First-principles data

| compound | symmetry | system | method | remark | formation energy per atom [eV atom⁻¹] |
|---|---|---|---|---|---|
| Zr3SnO8 | I-42m | - | r²SCAN | - | -3.2 |
| In2CO | R3m | - | r²SCAN | doubtful: it includes the strain energy of another functional's geometry | -0.2 |
| WSSe | P3m1 | 2D sheet, 1-layer slab | PBE+D3(BJ) | - | -0.6 |
| Al2InGaO6 | R3 | - | GGA-PBE | - | -2.3 |
| TiSiC2 | P3m1 | - | vdW-DF-C09 | doubtful: it includes the strain energy of another functional's geometry | -0.2 |
| Co2Sb | P4/nmm | - | PET-OMat-S (machine-learned potential) | - | 0.1 |
| Ti6BGaSi | P-6 | - | PET-OMAD-S (machine-learned potential) | - | -0.6 |
| LiPd2BiO4 | P4/nmm | - | GGA-PBE | - | -1.0 |
| TiHfSrBaO6 | Pmm2 | - | SevenNet-0 (machine-learned potential) | - | -3.3 |
| Ti2CN | R-3m | - | GGA-PBEsol | - | -1.5 |
| AlGaAsSb | P3m1 | - | GGA-PBE | - | -0.3 |
| Sn2Zr3Ta3 | Pmm2 | - | GGA-PBEsol | - | -0.2 |
| MoTaW2Se8 | - | 2D sheet | GGA-PBEsol | - | -0.7 |
| RuMoSr2Ba2O8 | Amm2 | - | GGA-PBEsol | doubtful: it includes the strain energy of another functional's geometry | -2.4 |
| PtSnSe4 | P2/m | - | r2SCAN+rVV10 | - | -0.5 |
| InSbSeTe2 | R3m | - | r²SCAN | doubtful: it includes the strain energy of another functional's geometry | -0.3 |